SiH3Cl adsorbed on Ni/Si-terminated NiSi(111) precovered with 8.6 CO per nm², 1.16 nm² cell; rev-vdW-DF2 (remark: this method missed its lab check on clean surfaces; the surface itself rearranges); binding energy to the surface (negative if bound) -0.40 eV; ΔE_ads relative to the clean surface (positive = weaker adsorption) -0.05 eV